| Formula | System | Functional | Remark | Outward translational energy of desorbed TiCl3 (estimated, 9.946 eV recoil) [eV] | Outward translational energy of desorbed TiCl3 (estimated, 12.61 eV recoil) [eV] | Outward translational energy of desorbed TiCl3 (estimated, 13.33 eV recoil) [eV] |
|---|---|---|---|---|---|---|
| initially bare TiN(100) surface with N replaced by 3 Cl (1.4 per nm²) | recoil ejection of TiCl from the surface, outward-normal kick to the whole TiCl group incl. shared ligands, 4 Ti-N and 3 Cl-Ti bonds to the surface, Ti 2.53 Å below the highest atom, 0.71 nm² cell, 0 K | r2SCAN molecular dynamics | not checked against measurements | 0.27 | 1.21 | 1.36 |